{"compound": "KAgCaSeS", "space_group": "P-1", "method": "DFT (r2SCAN)", "mean electron effective mass [m_e]": 0.60}
{"compound": "LaAuSO2", "space_group": "P21", "method": "HSE12", "remark": "without LO-TO splitting", "highest zone-center phonon frequency [cm-1]": 638}